First-principles data

| crystal | symmetry | case | functional | remark | result |
|---|---|---|---|---|---|
| hexagonal gallium mononitride | P6$_3$mc, hexagonal | sodium interstitial at a perfect basal screw dislocation with b = 1/3⟨11-20⟩, Burgers vector 1/3⟨11-20⟩, line along ⟨11-20⟩, core structure: shuffle set, in the middle of a six-membered ring, one defect per 12.7 Å of line | HSE06 on r²SCAN geometries | the same calculation in r2SCAN missed its lab check in Si; the core shifts or is rebuilt, so it depends on the defects' spacing | defect–dislocation binding energy for q = +1, positive for attraction 0.63 eV |
| AlSb | F-43m | Ge on Al's site at the Al core of the 90° Shockley partial, Burgers vector 1/6⟨112⟩, line along ⟨110⟩, glide plane (111), core structure: glide set, with the double-period reconstruction, one defect per 17.5 Å of line | HSE06 on r²SCAN geometries | the same calculation in r2SCAN missed its lab check in Si; includes the potential of a charged line, which depends on the cell | defect–dislocation binding energy at E$_F$ = E$_V$ + 0.37 eV, positive for attraction 0.99 eV; defect–dislocation binding energy at E$_F$ = E$_V$ + 1.15 eV, positive for attraction 0.99 eV |
| cubic carborundum | F$\bar{4}$3m, cubic | Si_i at the C-terminated core of the 90° Shockley partial, Burgers vector 1/6⟨112⟩, line along ⟨110⟩, glide plane (111), core structure: glide set, with the double-period reconstruction, one defect per 12.3 Å of line | dielectric-dependent r²SCAN hybrid on r²SCAN geometries | the same calculation in r2SCAN missed its lab check in Si; an electronic state is unsure | binding energy to the dislocation (positive = attractive) for a mid-gap Fermi level, charge state +1 at the core and +3 in the bulk 5.31 eV |
| cubic aluminium arsenide | F$\bar{4}$3m, cubic | H_i at the Al-terminated core of the 90° Shockley partial, Burgers vector 1/6⟨112⟩, line along ⟨110⟩, glide plane (111), core structure: glide set, with the double-period reconstruction, one defect per 16.1 Å of line | dielectric-dependent r²SCAN hybrid on r²SCAN geometries | the same calculation in r2SCAN missed its lab check in Si; includes the potential of a charged line, which depends on the cell | binding energy to the dislocation (positive = attractive) for a mid-gap Fermi level, charge state +1 at the core and -1 in the bulk 2.29 eV |
| Si | Fd-3m | Mo on Si's site at the 90° Shockley partial, Burgers vector 1/6⟨112⟩, line along ⟨110⟩, glide plane (111), core structure: glide set, with the single-period reconstruction, one defect per 15.4 Å of line | DFT-r2SCAN | this method missed its lab check | defect–dislocation binding energy at E$_F$ = E$_V$ + 0.08 eV, positive for attraction 1.06 eV; defect–dislocation binding energy at E$_F$ = E$_V$ + 0.59 eV, positive for attraction 1.27 eV |
| cubic gallium monoarsenide | F$\bar{4}$3m, cubic | Mn substituting for Ga at the As core of the Lomer edge dislocation, Burgers vector 1/2⟨110⟩, line along ⟨110⟩, glide plane (001), core structure: 5/7 ring, one defect per 16.0 Å of line | DFT-r2SCAN | this method missed its lab check in Si; includes the potential of a charged line, which depends on the cell; the crystal between the cell's cores is strongly sheared | defect–dislocation binding energy at E$_F$ = E$_V$ + 0.24 eV, positive for attraction 1.03 eV; defect–dislocation binding energy at E$_F$ = E$_V$ + 0.37 eV, positive for attraction 1.03 eV |
| Ta | Im-3m | Hf on Ta's site at the 1/2⟨111⟩ screw dislocation, Burgers vector 1/2⟨111⟩, line along ⟨111⟩, one defect per 8.5 Å of line | DFT-PBEsol | the same calculation in r2SCAN missed its lab check | binding energy to the dislocation (positive = attractive) 0.20 eV |
| cubic indium monophosphide | F$\bar{4}$3m, cubic | Li interstitial at the perfect screw dislocation, Burgers vector 1/2⟨110⟩, line along ⟨110⟩, core structure: glide set, reconstructed with a double period, one defect per 16.7 Å of line | DFT-r2SCAN | this method missed its lab check in Si | defect–dislocation binding energy for q = +1, positive for attraction 0.28 eV |
| Nb | Im-3m | interstitial B at the 1/2⟨111⟩ edge dislocation, Burgers vector 1/2⟨111⟩, line along ⟨112⟩, glide plane (110), one defect per 8.0 Å of line | DFT-PBEsol | the same calculation in r2SCAN missed its lab check in other metals | binding energy to the dislocation (positive = attractive) 0.99 eV |
| cubic cadmium(II) telluride | F$\bar{4}$3m, cubic | Na interstitial at the perfect screw dislocation, Burgers vector 1/2⟨110⟩, line along ⟨110⟩, core structure: shuffle set, in the middle of a six-membered ring, one defect per 18.5 Å of line | HSE06 on r²SCAN geometries | the same calculation in r2SCAN missed its lab check in Si; the core shifts or is rebuilt, so it depends on the defects' spacing | defect–dislocation binding energy for q = +1, positive for attraction 0.27 eV |
| cubic boron monoarsenide | F$\bar{4}$3m, cubic | P_B at the B core of the 30° Shockley partial dislocation, Burgers vector 1/6⟨112⟩, line along ⟨110⟩, glide plane (111), core structure: glide set, with its core atoms paired along the line, one defect per 13.5 Å of line | DFT-r2SCAN | this method missed its lab check in Si; the clean dislocation would itself be charged; includes the potential of a charged line, which depends on the cell | binding energy to the dislocation (positive = attractive) for a mid-gap Fermi level, charge state +1 at the core and +2 in the bulk 1.80 eV |
| cubic boron monophosphide | F$\bar{4}$3m, cubic | Ge_P at the P core of the 30° Shockley partial dislocation, Burgers vector 1/6⟨112⟩, line along ⟨110⟩, glide plane (111), core structure: glide set, with its core atoms paired along the line, one defect per 12.8 Å of line | HSE06 on r²SCAN geometries | the same calculation in r2SCAN missed its lab check in Si; includes the potential of a charged line, which depends on the cell | defect–dislocation binding energy at E$_F$ = E$_V$ + 0.16 eV, positive for attraction 0.96 eV; defect–dislocation binding energy at E$_F$ = E$_V$ + 1.68 eV, positive for attraction 0.96 eV |
| cubic gallium(III) antimonide | F$\bar{4}$3m, cubic | Cd_Ga at the Ga core of the 90° Shockley partial dislocation, Burgers vector 1/6⟨112⟩, line along ⟨110⟩, glide plane (111), core structure: glide set, with the double-period reconstruction, one defect per 17.3 Å of line | HSE06 on r²SCAN geometries | the same calculation in r2SCAN missed its lab check in Si; includes the potential of a charged line, which depends on the cell; an electronic state is unsure | defect–dislocation binding energy at E$_F$ = E$_V$ + 0.1 eV, positive for attraction 0.57 eV; defect–dislocation binding energy at E$_F$ = E$_V$ + 0.68 eV, positive for attraction 0.16 eV |
| Mo | Im-3m | Bi on Mo's site at the 1/2⟨111⟩ 71° mixed dislocation, Burgers vector 1/2⟨111⟩, line along ⟨111⟩, glide plane (110), one defect per 8.1 Å of line | r²SCAN on PBEsol geometries | this method missed its lab check in other metals | binding energy to the dislocation (positive = attractive) 1.53 eV |
| hexagonal titanium | P6$_3$/mmc, hexagonal | substitutional Ru on the Ti site at a prismatic ⟨a⟩ edge dislocation, Burgers vector 1/3⟨11-20⟩, line along [0001], glide plane (1-100), one defect per 9.2 Å of line | DFT-PBEsol | the same calculation in r2SCAN missed its lab check in other metals | binding energy to the dislocation (positive = attractive) 0.98 eV |
| hexagonal zinc monoxide | P6$_3$mc, hexagonal | Zn-site Sn at a full basal ⟨a⟩ screw dislocation, Burgers vector 1/3⟨11-20⟩, line along ⟨11-20⟩, core structure: shuffle set, in the middle of a six-membered ring, one defect per 12.9 Å of line | DFT-r2SCAN | this method missed its lab check in Si; the core shifts or is rebuilt, so it depends on the defects' spacing | defect–dislocation binding energy at E$_F$ = E$_V$ + 0.01 eV, positive for attraction 0.42 eV; defect–dislocation binding energy at E$_F$ = E$_V$ + 1.19 eV, positive for attraction 0.42 eV |
| cubic wolfram | Im$\bar{3}$m, cubic | substitutional V on the W site at the 1/2⟨111⟩ screw dislocation, Burgers vector 1/2⟨111⟩, line along ⟨111⟩, one defect per 8.2 Å of line | r²SCAN on PBEsol geometries | this method missed its lab check | binding energy to the dislocation (positive = attractive) 0.05 eV |
| hexagonal aluminium nitride | P6$_3$mc, hexagonal | Sn substituting for Al at an a-type threading edge dislocation (TED), Burgers vector 1/3⟨11-20⟩, line along [0001], glide plane (1-100), core structure: 4 ring, one defect per 10.0 Å of line | dielectric-dependent r²SCAN hybrid on r²SCAN geometries | the same calculation in r2SCAN missed its lab check in Si; the clean core has a lower form, which was corrected for; the core shifts or is rebuilt, so it depends on the defects' spacing | binding energy to the dislocation (positive = attractive) for a mid-gap Fermi level, charge state -1 at the core and +1 in the bulk 1.72 eV |
| cubic iridium | Fm$\bar{3}$m, cubic | Ir-site Ti impurity at the 60° dislocation (b = 1/2⟨110⟩), Burgers vector 1/2⟨110⟩, line along ⟨110⟩, glide plane (111), one defect per 8.1 Å of line | DFT-PBEsol | the same calculation in r2SCAN missed its lab check in other metals | binding energy to the dislocation (positive = attractive) 0.47 eV |
| cubic germanium | Fd$\bar{3}$m, cubic | F interstitial at the Lomer dislocation, Burgers vector 1/2⟨110⟩, line along ⟨110⟩, glide plane (001), core structure: 5/7 ring, one defect per 16.1 Å of line | DFT-r2SCAN | this method missed its lab check in Si; the crystal between the cell's cores is strongly sheared | defect–dislocation binding energy for q = -1, positive for attraction 0.92 eV |